Computed values

With GGA-PBEsol, we obtain for In1 Pd4 Sc2 Zn1 (space group R-3m, #166) a volume of 16.2 Å³/atom.

Calculations on Ag1 Ba1 Ga1 Zn2 (space group C2, #5) with r2SCAN meta-GGA yield a volume of 22.6 Å³/atom.

Calculations on As3 Ba1 (space group P21/c, #14) with MACE-MPA-0 (machine-learned potential) yield a volume of 29.5 Å³/atom.

With GGA-PBEsol, we obtain for Ag1 Bi1 Cl6 Cs1 (space group C2, #5) a volume of 35.0 Å³/atom.

Calculations on Al1 Y2 Zn1 (space group P4/mmm, #123) with SevenNet-l3i5 (machine-learned potential) yield a volume of 23.3 Å³/atom.

With MACE-MPA-0 (machine-learned potential), we obtain for Co1 Si1 Zr1 (space group P4/nmm, #129) a volume of 15.1 Å³/atom.

Calculations on Sr2Ir2GaSi (space group P4mm) with PET-OMat-S (machine-learned potential) yield a volume of 23.5 Å³/atom.

Calculations on LaCe2In2 (space group Imm2) with PET-OMat-S (machine-learned potential) yield a volume of 30.4 Å³/atom.